GGA-PBEsol gives the point defect Ge_Hf^{0} in scheelite HfGeO4 (24-atom supercell, elemental reference states) (remark: doubtful) a formation energy of 7.80 eV.
r²SCAN gives the point defect v_Si^{0} in tetragonal ordered Sn0.2Si0.8C in No. 82 (30-atom supercell, elemental reference states) (remark: doubtful: it includes the strain energy of another functional's geometry) a formation energy of 7.94 eV.
revTPSS predicts that the point defect v_Si^{0} (site 2 of 2) in trigonal ordered Ge0.75Si0.25 in No. 156 (Ge-rich limit, 32-atom supercell) (remark: doubtful: it includes the strain energy of another functional's geometry) has a formation energy of 2.33 eV.
GGA-PBEsol predicts that the point defect v_C^{0} in trigonal Na2PtC2 in No. 164 (30-atom supercell, elemental reference states) (remark: doubtful: it includes the strain energy of another functional's geometry) has a formation energy of 3.70 eV.
GGA-PBE predicts that the point defect v_Si^{0} (site 2 of 5) in monoclinic ordered Ge0.5Si2.5N4 in No. 6 (28-atom supercell, elemental reference states) has a formation energy of 11.23 eV.
r2SCAN+D3(BJ) gives the point defect Se_S^{0} in trigonal ordered GaSe0.75S0.25 in No. 156 (32-atom supercell, elemental reference states) (remark: doubtful: it includes the strain energy of another functional's geometry) a formation energy of 0.22 eV.
GGA-PBEsol gives the point defect v_Al^{0} (site 2 of 2) in trigonal ordered In0.5Al0.5N in No. 156 (32-atom supercell, elemental reference states) a formation energy of 8.86 eV.
MACE-MPA-0 (machine-learned potential) predicts that the point defect Ge_Si^{0} in rhombohedral ordered Si0.5Ge0.5 in No. 166 (Si-rich limit, 64-atom supercell) has a formation energy of -0.06 eV.
RPBE gives the point defect Mg_i^{0} in monoclinic Mg2Hg2ZnTe5 in No. 8 (30-atom supercell, elemental reference states) (remark: doubtful: it includes the strain energy of another functional's geometry) a formation energy of 0.20 eV.
LDA gives a neutral Mo vacancy in WMo2Si6 in C222 (36-atom cell, from the pure elements) (remark: doubtful: it includes the strain energy of another functional's geometry) a formation energy of 3.09 eV.
BLYP gives the point defect Ca_i^{0} in tetragonal CaPbB4C4 in No. 97 (40-atom supercell, elemental reference states) (remark: doubtful: it includes the strain energy of another functional's geometry) a formation energy of 2.43 eV.
LDA gives the point defect v_Si^{0} in Cr3Si-type Mo3Si (Si-rich limit, 32-atom supercell) (remark: doubtful: it includes the strain energy of another functional's geometry) a formation energy of 3.98 eV.